Simulation summary

non-crystalline InGaZnO₄, reaction In-O + H2O → In-OH + H-O of one molecule with one In-O bond, at one 2.13 Å bond picked for a low transition state, with the attacked In bonded to 5 O, and the leaving O to 1 Ga and 2 In at angles of 94° and 120° to the bond by r2SCAN+rVV10 (remark: not checked against measurements; a learned potential made the glass; other bonds change too; the search is unsure in glasses with a metal) → ΔE(free molecule + empty glass → pre-reaction complex) -0.82 eV
amorphous SiO₂ surface with an OH density of 4.1 nm⁻², reaction O-H* + CoCp2 → O-Co(C5H5)* + CpH (CoCp2 = bis(cyclopentadienyl)cobalt) at a full inhibitor layer of (dimethylamino)trimethylsilane (bound by SiMe3(NMe2) + H* → SiC3H9* + C2H7N; 2.8 per nm²), 1.45 nm² cell, gas at 10 Pa by transition-state theory on optB88-vdW//r2SCAN+rVV10 (remark: not checked against measurements; a higher saddle may lie on the way; from a constrained structure, not a true saddle; one patch of a glass that a learned potential made; the slab has a lower form; with estimated vibrations) → Arrhenius activation energy for reaction from the adsorbed state (250 °C) 2.77 eV, log k (base 10, k in s⁻¹) for the surface reaction from the adsorbed state at 250 °C -15.4, log10 of the reaction probability per impingement at T = 250 °C -26.1